{"compound": "H_i in a-SnO2", "system": "Δμ = 0 relative to ½H2, EF = CBM, sample 2 with 156 atoms", "method": "HISS", "remark": "a learned potential made the glass; the activation energy is too high, to judge by measurements on In-Ga-Zn oxides", "E_form,min + E_mig (long-range), charge +1 [eV]": 0.02}
{"compound": "ZrSiO4", "space_group": "I41/amd", "system": "Y on Zr's site next to Y on Zr's site, charge -1, spin 1/2, about Cs symmetry, nucleus: O with 1 Si at 1.60 Å and 2 Zr at 2.15 to 2.30 Å, 2.65 Å from the atom with the most spin, mean of 2 alike", "method": "r2SCAN on HSE06 geometries", "remark": "the sign means little, as η is near 1", "quadrupolar coupling constant χ of oxygen-17 [MHz]": 1.92}
{"compound": "wurtzite GaN", "space_group": "P63mc", "system": "F on N's site next to Mn on Ga's site, charge +1, spin 5/2, about Cs symmetry, nucleus: Ga with 4 N at 1.92 to 1.96 Å, 3.08 Å from the atom with the most spin, mean of 2 alike", "method": "r2SCAN on HSE06 geometries", "remark": "the isotropic part lacks core polarization; in a test radical the isotropic part was over 25% off the all-electron value", "⁶⁹Ga isotropic hyperfine coupling [MHz]": 7.45, "axial hyperfine coupling constant b of ⁶⁹Ga (with A∥ = a + 2b) [MHz]": 0.67}
{"compound": "RuAl(110)/Pca2_1-Hf0.5Zr0.5O2(001)/RuAl(110) heterostructure under short-circuit boundary conditions", "system": "8 cation planes thick, ordered alloy, CsCl-type RuAl strained to fit the film, abrupt single-domain model, polarization counted from cubic fluorite, with 1 O removed for each outermost cation at its top interface, polarized toward the top interface, at the interface that the polarization points away from", "method": "r2SCAN+rVV10", "remark": "not checked against measurements", "number of contacts per unit area between film Zr and electrode Al atoms [per nm²]": 3.8, "closest Zr(film)···Al(electrode) contact [angstrom]": 2.92, "mean separation of film Zr and electrode Al atoms in contact across the interface [angstrom]": 3.15, "number of contacts per unit area between film Hf and electrode Al atoms [per nm²]": 5.0, "closest Hf(film)···Al(electrode) contact [angstrom]": 3.06, "mean separation of film Hf and electrode Al atoms in contact across the interface [angstrom]": 3.22}
{"compound": "Pd", "space_group": "Fm-3m", "system": "interstitial Ar, another low site, Ar next to 6 Pd, host Pd displaced off the lattice sites, 1.38 Å from the nearest ideal Pd site", "method": "r2SCAN", "remark": "run without spin, though r2SCAN would give the crystal moments", "lowest of the three local vibrational mode energies of Ar (host atoms fixed) [meV]": 19, "second-lowest of the three local vibrational mode energies of Ar (host atoms fixed) [meV]": 21, "highest of the three localised-mode energies of argon (frozen host) [meV]": 49}
{"compound": "C", "space_group": "Fd-3m", "system": "C vacancy at the core of a Lomer edge dislocation, Burgers vector 1/2⟨110⟩, line along ⟨110⟩, glide plane (001), core structure: 5/7 ring, one defect per 10.1 Å of line", "method": "dielectric-dependent r2SCAN hybrid on r2SCAN geometries", "remark": "the same calculation in r2SCAN missed its lab check in Si; the crystal between the cell's cores is strongly sheared", "binding energy to the dislocation in charge state -1 (positive = attractive) [eV]": 2.47}
{"compound": "rutile GeO2", "space_group": "P42/mnm", "system": "N_{O} defect, spin-polarized, total moment 1 μB at charge state +4 and 0 μB at charge state +3, not the lowest-energy structure but a metastable one at charge state +3", "method": "DD-r2SCAN", "remark": "it has rearranged away from the named sites; the same atoms are lower as another defect; one charge is never the lowest (negative U)", "generalised configuration coordinate offset ΔQ between the +4 and +3 charge states [amu^½ Å]": 2.54, "largest atom displacement on changing charge state, +4/+3 [angstrom]": 0.23}
{"compound": "amorphous InGaZnO4 surface model (OH coverage = 6.9 nm⁻²)", "system": "band of the C-C stretch of CH3 bonded to C (mixed with the O-C stretch of CH bonded to two C and O; the lower in wavenumber of 2 such; one mode per cell) at the reacting site after the step O-AlMe(OiPr)* + H2O → O-Al(OH)(OiPr)* + CH4 (earlier: AlMe2(OiPr) monomer binds at O-H and loses Me as CH4), cell area 1.2 nm²", "method": "r2SCAN+rVV10", "remark": "not checked against measurements; one small patch, and a learned potential made the glass; the product may have lower forms", "surface-normal component of the infrared intensity per cell [km/mol]": 9.5}
{"compound": "Au_Ti substitutional defect in amorphous Ti38B25N37", "system": "avg. over sites", "method": "RPBE on r2SCAN geometries", "remark": "not checked against measurements; a learned potential made the glass; some hops differ from the host atom's; sites were chosen for an easy hop of the host's atom", "dopant–vacancy pair binding energy, adjacent Ti vacancy, positive if attractive [eV]": 0.03}
{"compound": "reaction MoI* → Mo* + I* on Mo/Si-terminated tetragonal MoSi2(110)", "method": "r2SCAN+rVV10//rev-vdW-DF2", "remark": "this method puts whole depositions too far uphill", "reaction energy with each species adsorbed separately [eV]": 0.72}
{"compound": "the reaction CH2OH* → CHOH* + H* on Al-terminated Ni2Al3(10-11)", "method": "rev-vdW-DF2", "remark": "this method missed its lab check", "activation energy from the adsorbed reactant [eV]": 1.63}
{"compound": "4H-SiC(0001) surface with each topmost Si atom terminated by one H atom", "system": "etch step (*C)3Si• + XeF2(g) → (*C)3SiF + XeF(g) (the dangling bond taking F from XeF2), 0.98 nm² surface cell", "method": "HSE06-D3(BJ)//r2SCAN+rVV10 with a CCSD(T) cluster correction", "remark": "not checked against measurements; on the hexagonally stacked one of this polytype's two terraces", "reaction energy from separated reactants to separated products [eV]": -4.18, "reaction energy ΔEr (free reactants to adsorbed products, desorption excluded) [eV]": -4.34, "E_des of the gaseous product [eV]": 0.16}
{"compound": "wet-etch step in which OH⁻(aq) cleaves the Si-Si bond of SiH3-SiH3 (cluster model of Si)", "system": "A-type (associative) path, +1 explicit H2O, 1 M etchant", "method": "ωB97M-V/C-PCM//B3LYP-D4", "remark": "this method missed its lab check; with so few waters the separated reactants lie too high, so the etchant seems too reactive", "ΔGPC relative to isolated reactants (T = 25 °C) [kJ/mol]": -99.5}
{"compound": "H abstraction from H2O* to give OH* and H* on Mo(321) bearing 1.2 PhEt per nm²", "system": "1.67 nm² cell, PhEt: ethylbenzene", "method": "RPBE//rev-vdW-DF2", "remark": "not checked against measurements", "reaction energy with each species adsorbed separately [eV]": -1.68}
{"compound": "quartz (SiO2)", "space_group": "P3221", "system": "Ga_{Si}–As_{Si} complex, charge +1, spin 1/2, about C1 symmetry, nucleus: Ga with 4 O at 1.75 to 1.94 Å, part of the defect, 1.94 Å from the atom with the most spin", "method": "r2SCAN on HSE06 geometries", "remark": "HSE06, which gave the structure, may spread the hole too far", "Voronoi atomic spin population ρ [electrons]": -0.009}
{"compound": "A-type La2O3", "system": "N_{O}–F_{O} complex, charge -2, on the O site with 6 La at 2.73 Å and the O site with 4 La at 2.37 to 2.45 Å, atom: O with 4 La at 2.34 to 2.47 Å, 4.0 Å from the defect", "method": "PBEsol ΔSCF on r2SCAN geometries", "remark": "such values missed their lab check", "ΔEB(O 1s) relative to the same site in the perfect lattice [eV]": -0.31, "O 1s XPS chemical shift vs. the mean of all oxygen sites in the defect-free crystal [eV]": -0.18}